1. VCrNiIr [Pmmm]: r²SCAN Js 0.32 T, degree of spin polarisation at the Fermi energy -35 %
2. Ac2AgNiO6 [P21/c]: r²SCAN+U DOS at EF with SOC 0.15 per eV per atom
3. La2Co5Ga4 [Fmmm, no. 69]: r²SCAN average La Bader charge 1.49 e, average Co Bader charge -0.42 e, average Ga Bader charge -0.23 e
4. Ba2Zn3GaSn4 [P-4m2]: r²SCAN theoretical band gap in the presence of spin-orbit coupling 0.00 eV
5. ReCl6 [R-3, no. 148]: r²SCAN+rVV10 density of states at the Fermi energy 0.50 per eV per atom
6. SrAt3 [P21/m]: r²SCAN+rVV10 mean Bader basin volume V_Bader of Sr 20.8 Å3, mean Bader basin volume V_Bader of At 50.6 Å3
7. NaCaGdF6 [P3, no. 143]: r²SCAN hole effective mass in the ab plane 30 mₑ, hole effective mass along the c axis 8.4 mₑ
8. AsSeCl [P3m1]: r²SCAN+rVV10 hole effective mass in the ab plane 1.0 mₑ, hole effective mass along the c axis 0.84 mₑ
9. TiTa3S6 [P6322]: r²SCAN net magnetic moment μ 0.1 Bohr magnetons per atom
10. Mg7Ni2In2 [Immm, no. 71]: r²SCAN elastic tensor component C11 99.6 GPa, elastic tensor component C12 38.4 GPa, elastic tensor component C13 38.7 GPa, elastic tensor component C22 99.4 GPa, elastic tensor component C23 50.0 GPa, elastic tensor component C33 67.2 GPa
11. C8H8O4W [Aea2, no. 41]: r²SCAN+rVV10 shifted to the HSE06 gap zero-frequency electronic refractive index 1.96, electronic contribution to the dielectric constant 3.85, real refractive index (589 nm) 2.06, long-wavelength birefringence 0.121, optical anisotropy Δn (589 nm) 0.156, Vd 13
12. NaBiCoF6 [P-31c, no. 163]: r²SCAN+U electron occupation of the 2p subshell per fluorine atom 5.7, occupied F 2p band center relative to the valence band maximum -3.70 eV
13. CoAu2Sn4 [C2/m, no. 12]: r²SCAN nearest-neighbour Co–Sn distance 2.58 angstrom, nearest-neighbour Au–Sn distance 2.76 angstrom
14. SnAs4Te7 [P-3m1, no. 164]: r²SCAN shifted to the HSE06 gap + spin-orbit coupling zero-frequency electronic refractive index 8.03, electronic contribution to the dielectric constant 64.5, real refractive index (589 nm) 4.31, long-wavelength birefringence 1.048, optical anisotropy Δn (589 nm) 0.896, energy at which direct absorption first reaches 1 per micrometre 0.33 eV
15. Mg6PtIn [R-3m, no. 166]: r²SCAN average Mg Bader charge 1.39 e, average Pt Bader charge -5.02 e, average In Bader charge -3.33 e
16. Ca2AgZn4Si3 [P-4m2, no. 115]: r²SCAN L* value 73, CIELAB a* -1, b* -6, CIELAB chroma 7
17. LaSn [Cmmm, no. 65]: r²SCAN unscreened Drude ħω_p 3.40 eV, lowest unscreened intraband plasma energy over electric-field directions 3.11 eV, first (lowest) plasmon energy 12.57 eV, plasmonic quality factor −ε1/ε2 at 633 nm 0.05, fraction of incident sunlight absorbed by an opaque specimen 43 %, T_lum (film thickness 10 nm) 23 %
18. CsPa(PO4)2 [P-3]: HSE06 theoretical lowest direct bandgap 4.52 eV, theoretical band gap in the presence of spin-orbit coupling 4.35 eV, theoretical direct band gap with SOC 4.35 eV
19. FePd2Pt [P2_1/m, no. 11]: r²SCAN mean Bader basin volume V_Bader of Fe 10.2 Å3, mean Bader basin volume V_Bader of Pd 15.1 Å3, mean Bader basin volume V_Bader of Pt 17.8 Å3
20. NpIrSn [Amm2, no. 38]: r²SCAN theoretical density 14 g/cm^3
21. Tl2Bi2US6 [C2/m, no. 12]: r²SCAN+rVV10 energy separation to the next valence band of the same spin 0.00 eV
22. NaLi4Cu3F12 [Im-3, no. 204]: r²SCAN site-resolved magnetic moment (Cu) 0.52 Bohr magnetons, site-resolved magnetic moment (F) 0.04 Bohr magnetons
23. K2YAcSe4 [P2/m, no. 10]: r²SCAN+rVV10 shifted to the HSE06 gap energy at which direct absorption first reaches 1 per micrometre 3.29 eV, theoretical optical absorption onset relative to Eg 0.35 eV, energy at which direct absorption first reaches 10 per micrometre 3.59 eV, absorption coefficient at 589 nm from direct transitions 0.00 per μm, theoretical maximum power conversion efficiency of a 0.5 μm thick solar cell from direct absorption 2.2 %
24. RbPb2UBr8 [P2/m, no. 10]: r²SCAN+U net magnetic moment μ 0.2 Bohr magnetons per atom